Calculated properties

Sc–Ni pair (neutral atoms, isolated), lowest electronic state found, classical scattering by the repulsive part of the potential, by centre-of-mass energy
functional: scalar-relativistic PBE0
remark: not checked against measurements
momentum-transfer cross section (at 100 eV): 2.97 Å²
momentum-transfer cross section (at 300 eV): 1.83 Å²
momentum-transfer cross section (at 1000 eV): 1.00 Å²
momentum-transfer cross section (at 3000 eV): 0.507 Å²

Li–Cl pair (neutral atoms, isolated), lowest electronic state found, classical scattering by the repulsive part of the potential, by centre-of-mass energy
functional: scalar-relativistic MP2
remark: not checked against measurements; less sure, as one determinant describes the pair poorly
momentum-transfer cross section (at 3000 eV): 0.0815 Å²

Ne–Br pair (neutral atoms, isolated), lowest electronic state found, classical scattering by the repulsive part of the potential, by centre-of-mass energy
functional: scalar-relativistic r²SCAN
remark: not checked against measurements
momentum-transfer cross section (at 100 eV): 2.85 Å²
momentum-transfer cross section (at 300 eV): 1.70 Å²
momentum-transfer cross section (at 1000 eV): 0.829 Å²
momentum-transfer cross section (at 3000 eV): 0.374 Å²

Cu–Hg pair (neutral atoms, isolated), lowest electronic state found, classical scattering by the repulsive part of the potential, by centre-of-mass energy
functional: scalar-relativistic r²SCAN
remark: not checked against measurements
momentum-transfer cross section (at 100 eV): 4.68 Å²
momentum-transfer cross section (at 300 eV): 2.99 Å²
momentum-transfer cross section (at 1000 eV): 1.68 Å²
momentum-transfer cross section (at 3000 eV): 0.941 Å²